Computed values

With HSE06, we obtain for a neutral O vacancy in scheelite-type BaMoO4 (I41/a) a total magnetic moment difference (cell with one vacancy minus perfect cell) of 0.00 μ_B.

With r²SCAN, we obtain for the V_S⁰ defect in trigonal Cu2BaGeS4 (P3121, #152) a total magnetic moment difference (cell with one vacancy minus perfect cell) of 0.00 μ_B.

With r2SCAN+U, we obtain for the V_O⁰ defect in rhombohedral Ru2Ba3O9 (R-3m, #166) a total magnetic moment difference (cell with one vacancy minus perfect cell) of 0.45 μ_B.

Calculations on the V_In⁰ defect in orthorhombic InBaP (Pnma, #62) with r²SCAN yield a total magnetic moment difference (cell with one vacancy minus perfect cell) of 0.00 μ_B.

Calculations on the V_Ni⁰ defect in monoclinic ordered NiGe0.5Si0.5 (P21/m, #11) with r²SCAN yield a total magnetic moment difference (cell with one vacancy minus perfect cell) of 0.00 μ_B.

Calculations on the V_O⁰ defect in trigonal PdCdAs4O12 (P-31m, #162) with r²SCAN yield a total magnetic moment difference (cell with one vacancy minus perfect cell) of 2 μ_B.

Calculations on a neutral O vacancy in Ni4Nb2O9 (Pbcn) with r2SCAN+U yield a total magnetic moment difference (cell with one vacancy minus perfect cell) of 0.00 μ_B.

With r²SCAN, we obtain for the V_O⁰ defect in hexagonal dysprosium manganite (P63cm, #185) (remark: 4f moments left out) a total magnetic moment difference (cell with one vacancy minus perfect cell) of 0.00 μ_B.